First-principles data

Q: What does optB88-vdW//r²SCAN+rVV10 give for the reaction Mo(CO)6 → Mo(CO)5* + CO at a full inhibitor layer of HCOOH (bound by HCOOH + NH2* → CHO2* + NH3; 4.3 per nm²), less one molecule per cell, on a-Si3N4 slab terminated by NH2 (4.3 nm⁻²) and NH (4.3 nm⁻²) (1.16 nm² surface unit cell) (remark: not checked against measurements; its edge-sharing tetrahedra may be unusually reactive; one patch of a glass that a learned potential made; the slab has a lower form)?
A: The apparent activation energy relative to the separated reactants is 0.53 eV, the ETS − EIS, with the adsorbed state as initial state (IS) is 1.30 eV, the increase in TS energy caused by the inhibitor, relative to the uninhibited surface, each at its best site is 0.10 eV, the ΔE_rxn (separated reactants → adsorbed products) is -0.16 eV and the ΔE_rxn (separated reactants → separated products) is 0.16 eV.

Q: What does optB88-vdW//r²SCAN+rVV10 give for the reaction Ru(tmm)(CO)3 → Ru(tmm)(CO)2* + CO* (Ru(tmm)(CO)3 = tricarbonyl(trimethylenemethane)ruthenium) at a full inhibitor layer of trimethoxy(propyl)silane (bound by Si(nPr)(OMe)3 → SiC6H15O3* + ½ H2; 1.9 per nm²), less one molecule per cell, on bare Ru(0001) (1.57 nm² cell) (remark: not checked against measurements; other bonds change too)?
A: The apparent activation energy relative to the separated reactants is -3.31 eV, the increase in TS energy caused by the inhibitor, relative to the uninhibited surface, each at its best site is -0.16 eV and the ΔE_rxn (separated reactants → adsorbed products) is -3.43 eV.